DFT results

* sodium oxide (Na2O) (space group Pn-3m), at 2 GPa: HSE06@PBE calculated smallest direct gap 2.053 eV
* hafnium zirconium titanium nitride (Hf2ZrTiN4) (space group R3m), +1.5% uniaxial strain along [11-20]: SevenNet-0 (machine-learned potential) volume 11.4 Å³ per atom